Calculations on a surface Ni atom (bonded to 5 Si, and to Ga of the adsorbate; 0.1 Å below the adsorbate-free surface's top heavy atom) beside intact adsorbed GaMe3 on clean NiSi(010) (Pnma setting, b the shortest axis) (coverage 0.89 per nm²) with RPBE ΔSCF on r2SCAN+rVV10 geometries (remark: its lab check passed, but had no case like this; the thin slab distorts; the surface is metastable, as it has a lower form; at best metastable, as a reacted form is lower) yield a Ni 2p3/2 chemical shift referenced to the substrate's own Ni 2p3/2 line of -0.58 eV.